DFT results

| Compound | System | Functional | Remark | Shift of the vacuum level by the adsorbate (relative to the adsorbate-free surface) [eV] |
|---|---|---|---|---|
| SiO2(101) (α-cristobalite, single SiOH: 4.9 nm⁻²) | adsorbed product of the step O-H* + SiMe2(NMe2)2 → O-SiMe2(NMe2)* + HNMe2, 0.61 nm⁻² coverage | r²SCAN on r²SCAN+rVV10 geometries | the product may have lower forms | -0.63 |
| hydroxylated α-Al2O3 (0001) facet with bridge-bonded OH at a surface concentration of 15.3/nm² | adsorbed product of the step O-H* + Ti(OiPr)4 → O-Ti(OiPr)3* + iPrOH, 0.73 nm⁻² coverage | r²SCAN on r²SCAN+rVV10 geometries | the product may have lower forms | 0.27 |
| clean monoclinic HfO2(-111) surface | intact adsorbed SiCl4, 0.76 nm⁻² coverage | r²SCAN on r²SCAN+rVV10 geometries | at best metastable, as a reacted form is lower | 0.83 |